Computed values

[r²SCAN] CaGeP (space group P4/nmm): formation energy per atom = -0.79 eV atom⁻¹
[r²SCAN] monoclinic Y2Cu7Ga3 (space group P2/m, no. 10): density of states at the Fermi level = 0.38 per eV per atom